First-principles data

δ-MoN (P63mc), +1% uniaxial strain along [0001]; PW91; average DOS within approximately ±0.4 eV of the Fermi level 0.419 states/eV per atom
orthorhombic Pb3SSe2 (Immm), -1.2% biaxial strain in the (001) plane; PW91; calculated electronic band gap 0.3 eV
ZB InP, -2.25% uniaxial strain along [110], other dimensions held; PET-OMat-S (machine-learned potential); lowest q = 0 optical phonon frequency ν_opt (minus sign if imaginary) 290.4 cm^-1
Ba2Nb2O7 (Cmc21); DFT (PBE); calculated minimum direct energy gap 2.721 eV
WZrTiS6, 2D sheet; r2SCAN meta-GGA; average DOS within approximately ±0.2 eV of the Fermi level 0.603 states/eV per atom
tetragonal Y2CoGa8 (P4/mmm), +2% uniaxial strain along [001]; DFT (PBE); mean lateral strain ε_lat -0.445 %
tetragonal Sc2InN3 (P4/mmm), +4.5% uniaxial strain along [001]; r2SCAN meta-GGA; lowest q = 0 optical phonon frequency ν_opt (minus sign if imaginary) 91.37 cm^-1
monoclinic HfTi3O8 (Cm), at 20 GPa; GFN1-xTB (tight binding) (remark: doubtful); calculated electronic band gap 1.8 eV
MnFeTe2, 2D sheet, +1% uniaxial strain in its plane, at right angles to a shortest lattice vector; DFT (PBEsol); mean NN distance 2.544 Å; vertical distance between the top and bottom atoms 3.623 Å; shortest Fe nearest-neighbour distance 2.540 Å; largest Fe–ligand distance in the first coordination shell 2.555 Å; lateral strain ε_lat (in-plane) -1.010 %
B3P2N, 2D sheet; r2SCAN meta-GGA; calculated electronic band gap 1.2 eV
monoclinic W2V2S3Se5 (Pm); PBE+D3(BJ); density 7.185 g/cm^3; mean NN distance 2.411 Å; cell length a 5.600 Å; b-axis lattice constant 3.233 Å; c-axis length 12.26 Å; angle between the a and c axes of the conventional cell 90.34 deg
orthorhombic Fe2CoNi3B6 (Amm2); SevenNet-l3i5 (machine-learned potential); formation energy per atom -0.3 eV atom⁻¹
tetragonal CuBi2O6 (P42/mnm); SevenNet-l3i5 (machine-learned potential) (remark: without LO-TO splitting); top zone-centre optical mode 528 cm^-1
Mn2VSbTe5, 2D sheet, +2% biaxial strain in its plane; DFT (PBEsol); net spin moment 1.3 μB/atom
rhombohedral Os2AuZn4Ga (R-3m); PET-OMAD-S (machine-learned potential); formation energy per atom 0.3 eV atom⁻¹
orthorhombic WMo2Si6 (C222), -2.4% uniaxial strain along [001]; PBE0; calculated minimum direct energy gap 1.623 eV